(010) AlAs₃In₂ surface (space group Imm2), 12.6 Å film
functional: HSE06@PBE
ionization energy: 5.3 eV

(110) zinc-blende mercury selenide surface, 15.5 Å film
functional: GGA-PBE
mean distance to the nearest neighbour: 2.664 Å
distance between the film's outermost nuclei: 13.66 Å
shortest distance between two atoms: 2.634 Å

Au₄BrCl₃ (space group Imm2)
functional: PBE+D3(BJ)
mean electronic relative permittivity: 5.589
long-wavelength refractive index (mean over directions): 2.364

GeMg₂N₄Sn (space group Pc)
functional: HSE06@PBE
calculated band gap: 3.0 eV